With GGA-PBEsol, we obtain for rhombohedral cesium tantalate (CsTaO3) (R-3) a polycrystalline shear modulus in the Voigt-Reuss-Hill approximation of 29.98 GPa, a Young's modulus (Voigt–Reuss–Hill average) of 76.03 GPa, a C11 of 183.9 GPa, a C12 of 91.47 GPa and a C13 of 24.93 GPa. With r2SCAN meta-GGA, we obtain for CdPbTe2 (R-3m) a polycrystalline shear modulus in the Voigt-Reuss-Hill approximation of 19.78 GPa, a Young's modulus (Voigt–Reuss–Hill average) of 52.13 GPa, a C11 of 73.39 GPa, a C12 of 34.74 GPa, a C13 of 35.97 GPa and a C33 of 69.54 GPa. Calculations on rhombohedral NaRhSSe (R3m) with PET-OMAD-S (machine-learned potential) yield a polycrystalline shear modulus in the Voigt-Reuss-Hill approximation of 29.12 GPa, a Young's modulus (Voigt–Reuss–Hill average) of 72.53 GPa, a C11 of 105.8 GPa, a C12 of 32.76 GPa, a C13 of 6.42 GPa and a C33 of 124.3 GPa. Calculations on tetragonal Zr-Ti-Cu compound ZrTiCu (P4/mmm) with SevenNet-l3i5 (machine-learned potential) yield a polycrystalline shear modulus in the Voigt-Reuss-Hill approximation of 33.95 GPa, a Young's modulus (Voigt–Reuss–Hill average) of 92.93 GPa, a C11 of 150.3 GPa, a C12 of 93.51 GPa, a C13 of 106.7 GPa and a C33 of 145.7 GPa. Calculations on monoclinic hafnium zirconium tin sulfide (HfZrSn2S8) (C2/m) with MACE-MPA-0 (machine-learned potential) yield a polycrystalline shear modulus in the Voigt-Reuss-Hill approximation of 23.01 GPa, a Young's modulus (Voigt–Reuss–Hill average) of 58.08 GPa, a Poisson's ratio (Hill) of 0.262, an aggregate compressional wave velocity VP of 4.034 km/s, a shear sound speed (polycrystalline) of 2.291 km/s and a θD from the mean sound velocity of 262.5 K. Calculations on rhombohedral gallium yttrium nitride (Ga2Y3N5) (R3m) with MACE-MPA-0 (machine-learned potential) yield a polycrystalline shear modulus in the Voigt-Reuss-Hill approximation of 24.61 GPa, a Young's modulus (Voigt–Reuss–Hill average) of 68.17 GPa, a C11 of 143.4 GPa, a C12 of 75.43 GPa, a C13 of 72.15 GPa and a C33 of 165.4 GPa. With PET-OMAD-S (machine-learned potential), we obtain for monoclinic rubidium sodium scandium sulfide (RbNa2Sc3S6) (Cm) a polycrystalline shear modulus in the Voigt-Reuss-Hill approximation of 26.25 GPa, a Young's modulus (Voigt–Reuss–Hill average) of 67.13 GPa, a Poisson's ratio (Hill) of 0.279, an aggregate compressional wave velocity VP of 5.384 km/s, a shear sound speed (polycrystalline) of 2.981 km/s and a θD from the mean sound velocity of 355.6 K. With PET-MAD-S 1.6 (machine-learned potential), we obtain for orthorhombic Ba-Zn-Al compound Ba2Zn2Al (Immm) a polycrystalline shear modulus in the Voigt-Reuss-Hill approximation of 13.06 GPa, a Young's modulus (Voigt–Reuss–Hill average) of 33.79 GPa, a Poisson's ratio (Hill) of 0.294, an aggregate compressional wave velocity VP of 3.060 km/s, a shear sound speed (polycrystalline) of 1.653 km/s and a θD from the mean sound velocity of 176.7 K. Calculations on cubic Pd-In compound PdIn2 (Fm-3m) with PET-OMAD-S (machine-learned potential) yield a polycrystalline shear modulus in the Voigt-Reuss-Hill approximation of 20.22 GPa, a Young's modulus (Voigt–Reuss–Hill average) of 56.03 GPa, a C11 of 108.3 GPa, a C12 of 68.45 GPa, a C44 of 20.41 GPa and a Poisson's ratio (Hill) of 0.386. Calculations on tetragonal Y-Hf-Cu compound YHfCu (P4/nmm) with MACE-MPA-0 (machine-learned potential) yield a polycrystalline shear modulus in the Voigt-Reuss-Hill approximation of 31.42 GPa, a Young's modulus (Voigt–Reuss–Hill average) of 82.63 GPa, a C11 of 101.9 GPa, a C12 of 62.44 GPa, a C13 of 55.74 GPa and a C33 of 119.2 GPa. Calculations on monoclinic PbGe2Si5 (Cm) with PET-MAD-S 1.6 (machine-learned potential) yield a polycrystalline shear modulus in the Voigt-Reuss-Hill approximation of 41.50 GPa, a Young's modulus (Voigt–Reuss–Hill average) of 104.2 GPa, a Poisson's ratio (Hill) of 0.255, an aggregate compressional wave velocity VP of 5.323 km/s, a shear sound speed (polycrystalline) of 3.052 km/s and a θD from the mean sound velocity of 355.1 K. Calculations on orthorhombic rubidium lithium fluoride (RbLi2F3) (Immm) with PET-MAD-S 1.6 (machine-learned potential) yield a polycrystalline shear modulus in the Voigt-Reuss-Hill approximation of 21.46 GPa, a Young's modulus (Voigt–Reuss–Hill average) of 56.48 GPa, a Poisson's ratio (Hill) of 0.316, an aggregate compressional wave velocity VP of 4.731 km/s, a shear sound speed (polycrystalline) of 2.454 km/s and a θD from the mean sound velocity of 355.8 K. With PET-OMAD-S (machine-learned potential), we obtain for monoclinic InGa2P2As (Cm) a polycrystalline shear modulus in the Voigt-Reuss-Hill approximation of 35.43 GPa, a Young's modulus (Voigt–Reuss–Hill average) of 90.62 GPa, a Poisson's ratio (Hill) of 0.279, a Vickers hardness (empirical model) of 5.349 GPa, an aggregate compressional wave velocity VP of 4.914 km/s and a shear sound speed (polycrystalline) of 2.720 km/s. Calculations on Ta2WMo3 (Amm2) with EAM (force field) yield a polycrystalline shear modulus in the Voigt-Reuss-Hill approximation of 105.6 GPa, a Young's modulus (Voigt–Reuss–Hill average) of 277.7 GPa, a Poisson's ratio (Hill) of 0.315, an aggregate compressional wave velocity VP of 5.270 km/s, a shear sound speed (polycrystalline) of 2.737 km/s and a θD from the mean sound velocity of 359.2 K. With MACE-MPA-0 (machine-learned potential), we obtain for cubic calcium zirconium lead oxide (Ca4Zr3PbO12) (Im-3m) a polycrystalline shear modulus in the Voigt-Reuss-Hill approximation of 70.92 GPa, a Young's modulus (Voigt–Reuss–Hill average) of 183.9 GPa, a C11 of 298.1 GPa, a C12 of 77.35 GPa, a C44 of 52.35 GPa and a Poisson's ratio (Hill) of 0.297. With MACE-MPA-0 (machine-learned potential), we obtain for tetragonal Ti-Ru-Ir compound TiRuIr6 (P4/mmm) a polycrystalline shear modulus in the Voigt-Reuss-Hill approximation of 194.9 GPa, a Young's modulus (Voigt–Reuss–Hill average) of 494.9 GPa, a C11 of 644.2 GPa, a C12 of 193.2 GPa, a C13 of 243.7 GPa and a C33 of 571.9 GPa. With HSE06 hybrid DFT, we obtain for cubic Co-Mn-In compound Co2MnIn (Fm-3m) (remark: doubtful) a polycrystalline shear modulus in the Voigt-Reuss-Hill approximation of 58.44 GPa, a Young's modulus (Voigt–Reuss–Hill average) of 143.5 GPa, a C11 of 128.9 GPa, a C12 of 67.46 GPa, a C44 of 89.78 GPa and a Poisson's ratio (Hill) of 0.228. With HSE06 hybrid DFT, we obtain for cubic Ta-Nb-Au compound TaNb6Au (Pm-3) a polycrystalline shear modulus in the Voigt-Reuss-Hill approximation of 68.47 GPa, a Young's modulus (Voigt–Reuss–Hill average) of 183.9 GPa, a C11 of 303.9 GPa, a C12 of 140.8 GPa, a C44 of 60.92 GPa and a Poisson's ratio (Hill) of 0.343. With SevenNet-l3i5 (machine-learned potential), we obtain for CsRb3Te2 (P-4m2) a polycrystalline shear modulus in the Voigt-Reuss-Hill approximation of 4.70 GPa, a Young's modulus (Voigt–Reuss–Hill average) of 12.37 GPa, a C11 of 17.26 GPa, a C12 of 8.45 GPa, a C13 of 7.59 GPa and a C33 of 18.21 GPa. With PET-OMAD-S (machine-learned potential), we obtain for trigonal GaB3As3Bi (P3m1) a polycrystalline shear modulus in the Voigt-Reuss-Hill approximation of 58.37 GPa, a Young's modulus (Voigt–Reuss–Hill average) of 146.9 GPa, a C11 of 176.4 GPa, a C12 of 72.83 GPa, a C13 of 42.19 GPa and a C33 of 247.2 GPa. With DFT-LDA, we obtain for monoclinic Ge4S2SeTe (Cm) a polycrystalline shear modulus in the Voigt-Reuss-Hill approximation of 24.96 GPa, a Young's modulus (Voigt–Reuss–Hill average) of 64.10 GPa, a Poisson's ratio (Hill) of 0.284, an aggregate compressional wave velocity VP of 3.907 km/s and a shear sound speed (polycrystalline) of 2.146 km/s. Calculations on cubic Ir-Rh-In compound IrRh3In4 (Im-3m) with PET-OMAD-S (machine-learned potential) yield a polycrystalline shear modulus in the Voigt-Reuss-Hill approximation of 33.08 GPa, a Young's modulus (Voigt–Reuss–Hill average) of 92.99 GPa, a highest Gamma-point phonon wavenumber of the calculated cell of 206.4 cm^-1, an enthalpy of mixing ΔH_mix from the Pm-3m end members RhIn and IrIn of -2.023 meV atom⁻¹ and a Poisson's ratio (Hill) of 0.406. Calculations on hexagonal Sr-Pd-Ni compound SrPdNi4 (P-6m2) with PET-OMat-S (machine-learned potential) yield a polycrystalline shear modulus in the Voigt-Reuss-Hill approximation of 51.51 GPa, a Young's modulus (Voigt–Reuss–Hill average) of 133.5 GPa, a C11 of 157.6 GPa, a C12 of 68.97 GPa, a C13 of 80.98 GPa and a C33 of 216.8 GPa. Calculations on Al4NAs2P (I-4) with PET-OMAD-S (machine-learned potential) yield a polycrystalline shear modulus in the Voigt-Reuss-Hill approximation of 44.46 GPa, a Young's modulus (Voigt–Reuss–Hill average) of 115.2 GPa, a C11 of 132.2 GPa, a C12 of 74.97 GPa, a C13 of 74.19 GPa and a C33 of 132.4 GPa.